r²SCAN+rVV10 gives neutral antisite germanium on the nickel sublattice (next to 4 Ge, 4 Pt and 2 Si) in monoclinic Ge3Ni2Pt2Si in Pm (32-atom simulation cell) an electronic DOS in a window of about ±0.4 eV centered on the Fermi energy of 0.344 states/eV per atom.

GGA-PBEsol predicts that hexagonal Cl3La has an a-axis length of 7.427 Å, a c of 4.312 Å, a mass per unit volume of 3.954 g cm⁻³, an average nearest-neighbor distance of 2.916 Å and a La–neighbour distance averaged over the 9 closest atoms of 2.921 Å. As measured, it has a = 7.483, c = 4.364 Å (hexagonal) and a density of 3.842 g/cm³ (hexagonal, 293 K).

GGA-PBE predicts that YMn6Ge6 in P6/mmm has a formation energy from the elements of -0.33 eV/atom.

AM05 predicts that the (11-20) facet of trigonal CaMgTe2 in P3m1 (9.5 Å slab) has an E_vac − E_VBM of 5.39 eV.